Calculated properties

formula; space group; theory; net magnetic moment [μB/atom]
rhombohedral CsLuO2; R-3m; r²SCANh; 0.0